Simulation summary

Task: estimate the DFT-r2SCAN result for a neutral vanadium antisite on the Nb site in VTaNbC₃ (P3m1) (24-atom supercell).
Answer: mean outward shift of the defect site's first shell of neighbours -0.045 Å and largest shift of a host atom 0.123 Å